DFT results

formula; symmetry; system; method; remark; result
Ge–O hydrolysis (cluster: Ge(OH)3-OGe(OH)3, model for: GeO2, reagent and solvent: water); -; associative mechanism, in pure water, 3 extra water molecules treated explicitly; ωB97M-V/SMD//B3LYP-D4; this method missed its lab check; "electronic energy of the reactant complex relative to the isolated reactants -64.7 kJ mol⁻¹; electronic energy of transition state 1 (germanium–oxygen bond formation) referenced to the infinitely separated reactants -41.0 kJ mol⁻¹; electronic energy of formation of the first intermediate (adduct) from the isolated reactants -43.8 kJ mol⁻¹; electronic energy change from the isolated reactants to transition state 2 (hydrogen transfer) -21.7 kJ mol⁻¹; electronic energy of the adduct intermediate IM2 with respect to the separated reactants -23.7 kJ mol⁻¹; electronic energy ΔE of the third TS (transfer of H) measured from the isolated reactants -15.2 kJ mol⁻¹"
gas-phase reaction TiEtCl3 → TiHCl3 + C2H4; -; -; r2SCAN-D4//PBE0-D3(BJ); "not checked against measurements; the saddle lies below the separated products"; ΔH‡ (298 K), one step 143.4 kJ mol⁻¹
the reaction Mo(PF)* → Mo* + PF* on Mo(110); -; -; harmonic transition-state theory on RPBE//rev-vdW-DF2; -; "lg(k_fwd/s⁻¹) at 200 °C 4.5; lg(k_fwd/s⁻¹) at 300 °C 5.9; lg(k_fwd/s⁻¹) at 400 °C 6.9; log10 of the site-normalized backward rate constant in s⁻¹ at unit coverages, 300 °C 5.8"
wurtzite AlN; P63mc, No. 186; Co_Al defect; DFT (r2SCAN); -; Co site-projected magnetic moment inside the PAW augmentation sphere, defect charge -2 1.85 Bohr magnetons